First-principles data

compound; space group; system; method; remark; result
Cu2Pt3; P-3m1, #164; -; SevenNet-l3i5 (machine-learned potential); -; "polycrystalline shear modulus in the Voigt-Reuss-Hill approximation 63.78 GPa; Young's modulus (Voigt–Reuss–Hill average) 172.2 GPa; c11 300.2 GPa; c12 160.9 GPa; c13 129.2 GPa; c33 285.9 GPa"
ordered Sn0.375Si0.125Ge0.5; P-43m, #215; -; PET-OMAD-S (machine-learned potential); -; "highest phonon frequency at q = 0 for the cell used in the calculation 335.5 cm^-1; energy of mixing ΔE_mix (reference states: SiGe and SnGe, both in space group F-43m) 24.33 meV atom⁻¹"
AuRuZn2; Fm-3m, #225; -; WC; -; "N(E) within ~0.2 eV of EF 0.388 states/eV per atom; mean Fermi velocity ⟨vF⟩ 5.401 10⁵ m/s"
ScTaC2; R-3m; -; r²SCAN+SOC; -; N(E) within ~0.2 eV of EF 0.127 states/eV per atom
MgPtSc; Cmcm, #63; under biaxial strain of -3% in the (001) plane; r²SCAN+SOC; -; "N(E) within ~0.2 eV of EF 0.558 states/eV per atom; strain energy 19.36 meV atom⁻¹; mean biaxial stress (tension positive) -5.586 GPa"
Zn3PI3; Pm; -; hybrid DFT (HSE06); -; computed lowest direct band-gap energy E_dir 3.020 eV
BiGe2ScSe5; P3m1, #156; -; r²SCAN+rVV10; -; formation energy -0.69 eV per atom
zinc sulfide; P6_222, #180; -; rev-vdW-DF2; doubtful: the pseudopotential, basis or grid may have caused an error; highest phonon frequency at q = 0 for the cell used in the calculation 325.0 cm^-1